DFT results

Formula & Symmetry & Case & Method & Remark & Result \\
\hline
In$_{5}$P$_{2}$As$_{2}$Sb & Cm & -0.8% [100] uniaxial strain & r2SCAN meta-GGA & - & lowest q = 0 optical phonon frequency ν$_{opt}$ (minus sign if imaginary) 41.93 cm-1 \\
ZrN & P$\bar{6}$2m & +2.4% biaxial strain in (0001), no Poisson relaxation & DFT (PBEsol) & - & lowest q = 0 optical phonon frequency ν$_{opt}$ (minus sign if imaginary) 122.4 cm-1 \\
ZnIrBa$_{2}$O$_{6}$ & Fm$\bar{3}$m & at 6 gigapascals & r2SCAN meta-GGA & not the ground state & lowest q = 0 optical phonon frequency ν$_{opt}$ (minus sign if imaginary) 129.5 cm-1 \\
SnIrHfLi & F$\bar{4}$3m & - & AM05 & - & lowest q = 0 optical phonon frequency ν$_{opt}$ (minus sign if imaginary) 150.9 cm-1; mean clamped-ion dielectric constant 15.77; zero-frequency electronic refractive index (directional average) 3.971; linear birefringence (e-ray index minus o-ray index) 0.000 \\
Al$_{2}$GaAs$_{3}$ & Immm & - & DFT-LDA & - & lowest q = 0 optical phonon frequency ν$_{opt}$ (minus sign if imaginary) 77.87 cm-1 \\
Rh$_{3}$YP & I4mm & - & r2SCAN meta-GGA & - & lowest q = 0 optical phonon frequency ν$_{opt}$ (minus sign if imaginary) 114.2 cm-1 \\
AgNbMoAl & P4mm & - & DFT (PBEsol) & - & lowest q = 0 optical phonon frequency ν$_{opt}$ (minus sign if imaginary) 109.1 cm-1 \\
SnSe$_{2}$O$_{6}$ & P2$_{1}$/c & (100)-plane biaxial strain: +1.2% & r2SCAN meta-GGA & - & lowest q = 0 optical phonon frequency ν$_{opt}$ (minus sign if imaginary) 26.69 cm-1 \\
Cu$_{2}$Ni$_{6}$C & Fm$\bar{3}$m & - & DFT (PBEsol) & - & lowest q = 0 optical phonon frequency ν$_{opt}$ (minus sign if imaginary) 122.2 cm-1; electron-phonon interaction constant lambda 0.047; electronic mean free path at room temperature 30.14 nm \\
Al$_{2}$Mg$_{2}$O$_{5}$ & Ima2 & - & r2SCAN+D3(BJ) & - & lowest q = 0 optical phonon frequency ν$_{opt}$ (minus sign if imaginary) -208.7 cm-1; mean clamped-ion dielectric constant 2.990; zero-frequency electronic refractive index (directional average) 1.729 \\
CuRu$_{4}$Ta$_{3}$ & Pmmm & +4.5% [001] uniaxial strain & MACE-MPA-0 (machine-learned potential) & - & lowest q = 0 optical phonon frequency ν$_{opt}$ (minus sign if imaginary) 71.68 cm-1 \\
LaBa$_{3}$ & P$\bar{6}$m2 & at the lattice parameters of Ba$_{3}$Sr & DFT (PBEsol) & - & lowest q = 0 optical phonon frequency ν$_{opt}$ (minus sign if imaginary) 20.55 cm-1; ρ$_{ab}$ (phonon-limited, 300 K) 107.4 μΩ·cm; ρ$_{ph}$(300 K) along c 117.3 μΩ·cm; electron-phonon interaction constant lambda 0.443; electronic mean free path at room temperature 2.852 nm \\